Computed values

At the RPBE//rev-vdW-DF2 level, the reaction Ni(CH2CHCH2)(Cp)* → Ni(CH2CHCH)(Cp)* + H* on Si-terminated NiSi2(111) shows an activation barrier relative to the adsorbed reactant of 1.41 eV and an energy of the activated complex relative to the reactant in the gas phase of 0.96 eV.